HISS run on uranyl metaborate, neutral O monovacancy (next to 1 U) in a sheet, periodic cell with 27 atoms finished: calculated gap between the highest occupied and lowest unoccupied levels = 2.555 eV, largest local spin magnetic moment μ_spin = 1.368 μB